DFT results

tetragonal Ti-Ru-Sn compound Ti4Ru5Sn in P4/mmm by r²SCAN -> mean Bader atomic volume of titanium 9.1 Å3, mean Bader atomic volume of ruthenium 19.2 Å3, mean Bader atomic volume of tin 15.2 Å3
trigonal cesium barium bismuth chloride CsBaBiCl6 in P-31c by r2SCAN+rVV10 -> mean Bader atomic volume of cesium 39.5 Å3, mean Bader atomic volume of barium 28.4 Å3, mean Bader atomic volume of bismuth 20.3 Å3, mean Bader atomic volume of chlorine 37.6 Å3
SrAs in P-6m2 by r2SCAN+rVV10 -> mean Bader atomic volume of strontium 21.0 Å3, mean Bader atomic volume of arsenic 40.3 Å3
hexagonal scandium cobalt antimonide ScCoSb in P-62m by r²SCAN -> mean Bader atomic volume of scandium 11.4 Å3, mean Bader atomic volume of cobalt 15.7 Å3, mean Bader atomic volume of antimony 26.7 Å3
monoclinic calcium yttrium oxide CaY15O24 in C2 by r²SCAN -> mean Bader atomic volume of calcium 12.0 Å3, mean Bader atomic volume of yttrium 12.9 Å3, mean Bader atomic volume of oxygen 16.4 Å3
cubic thallium tantalum selenide Tl3TaSe4 in I-43m by r2SCAN+rVV10 -> mean Bader atomic volume of thallium 30.4 Å3, mean Bader atomic volume of tantalum 15.9 Å3, mean Bader atomic volume of selenium 34.2 Å3
cubic titanium iridium aluminum carbide Ti3IrAl2C in Fd-3m by r²SCAN -> mean Bader atomic volume of titanium 10.3 Å3, mean Bader atomic volume of iridium 32.5 Å3, mean Bader atomic volume of aluminum 9.4 Å3, mean Bader atomic volume of carbon 14.4 Å3
MnPd4 in I4/m by r²SCAN -> mean Bader atomic volume of manganese 10.9 Å3, mean Bader atomic volume of palladium 15.9 Å3
triclinic C10H8CoN8O2 in P-1 by r2SCAN+rVV10 -> mean Bader atomic volume of cobalt 8.9 Å3, mean Bader atomic volume of carbon 8.3 Å3, mean Bader atomic volume of oxygen 14.7 Å3, mean Bader atomic volume of nitrogen 15.2 Å3, mean Bader atomic volume of hydrogen 5.9 Å3
rhombohedral lanthanum rhodium arsenide La2Rh3As in R-3m by r²SCAN -> mean Bader atomic volume of lanthanum 19.7 Å3, mean Bader atomic volume of rhodium 18.7 Å3, mean Bader atomic volume of arsenic 17.9 Å3
monoclinic zirconium fluoride ZrF4 in P21/c by r²SCAN -> mean Bader atomic volume of zirconium 9.3 Å3, mean Bader atomic volume of fluorine 12.7 Å3
monoclinic La-Pd-In compound La4Pd10In21 in C2/m by r²SCAN -> mean Bader atomic volume of lanthanum 22.8 Å3, mean Bader atomic volume of palladium 21.6 Å3, mean Bader atomic volume of indium 21.6 Å3
orthorhombic Ca-Pd-Cu compound Ca3Pd3Cu2 in Cmcm by r²SCAN -> mean Bader atomic volume of calcium 14.2 Å3, mean Bader atomic volume of palladium 27.4 Å3, mean Bader atomic volume of copper 18.4 Å3
C20H40Ag2N2O6S8 in P-1 by r2SCAN+rVV10 -> mean Bader atomic volume of silver 22.2 Å3, mean Bader atomic volume of carbon 8.6 Å3, mean Bader atomic volume of oxygen 15.8 Å3, mean Bader atomic volume of nitrogen 5.9 Å3, mean Bader atomic volume of hydrogen 5.9 Å3, mean Bader atomic volume of sulfur 22.7 Å3
rhombohedral rubidium uranium titanium sulfide Rb3U3TiS8 in R-3m by r2SCAN+rVV10 -> mean Bader atomic volume of rubidium 27.9 Å3, mean Bader atomic volume of uranium 20.5 Å3, mean Bader atomic volume of titanium 11.1 Å3, mean Bader atomic volume of sulfur 31.6 Å3
tetragonal strontium palladium gallium arsenide Sr2Pd4GaAs3 in P-4m2 by r²SCAN -> mean Bader atomic volume of strontium 18.1 Å3, mean Bader atomic volume of palladium 20.4 Å3, mean Bader atomic volume of gallium 16.6 Å3, mean Bader atomic volume of arsenic 21.1 Å3
monoclinic Mg(NO3)3 in Cc by r²SCAN -> mean Bader atomic volume of magnesium 4.8 Å3, mean Bader atomic volume of nitrogen 5.5 Å3, mean Bader atomic volume of oxygen 15.4 Å3
triclinic C12H11IO in P-1 by r2SCAN+rVV10 -> mean Bader atomic volume of carbon 9.9 Å3, mean Bader atomic volume of hydrogen 6.8 Å3, mean Bader atomic volume of oxygen 13.3 Å3, mean Bader atomic volume of iodine 46.2 Å3
tetragonal Ba-Ir-Sn compound BaIrSn5 in P4/mmm by r²SCAN -> mean Bader atomic volume of barium 24.3 Å3, mean Bader atomic volume of iridium 24.6 Å3, mean Bader atomic volume of tin 26.9 Å3
rhombohedral cesium uranium selenide CsUSe2 in R-3m by r2SCAN+rVV10 -> mean Bader atomic volume of cesium 37.6 Å3, mean Bader atomic volume of uranium 23.0 Å3, mean Bader atomic volume of selenium 37.0 Å3
monoclinic Y4SnTeSe2 in P2/m by r2SCAN+rVV10 -> mean Bader atomic volume of yttrium 16.7 Å3, mean Bader atomic volume of tin 40.2 Å3, mean Bader atomic volume of tellurium 39.5 Å3, mean Bader atomic volume of selenium 33.1 Å3
cubic Ta-Ir-Cu-Ga compound TaIrCuGa in F-43m by r²SCAN -> mean Bader atomic volume of tantalum 13.1 Å3, mean Bader atomic volume of iridium 20.9 Å3, mean Bader atomic volume of copper 11.9 Å3, mean Bader atomic volume of gallium 12.4 Å3
trigonal sodium actinium chromium hydride Na2AcCrH8 in P-3m1 by r²SCAN -> mean Bader atomic volume of sodium 8.5 Å3, mean Bader atomic volume of actinium 25.8 Å3, mean Bader atomic volume of chromium 10.6 Å3, mean Bader atomic volume of hydrogen 10.7 Å3
NdMn6Ge6 in P6/mmm by r²SCAN -> mean Bader atomic volume of neodymium 17.3 Å3, mean Bader atomic volume of manganese 12.0 Å3, mean Bader atomic volume of germanium 17.5 Å3